First-principles data

When a surface Ti atom (bonded to 5 N, and to O of the adsorbate; 0.2 Å above the adsorbate-free surface's top heavy atom) beside intact adsorbed OH on TiN(100) (clean surface) (coverage 0.86 per nm²) is calculated with r2SCAN on r2SCAN+rVV10 geometries, the Bader charge of Ti (ground state) is 2.03 e and the Bader charge of Ti (with the core hole, counting its charge) is 1.66 e.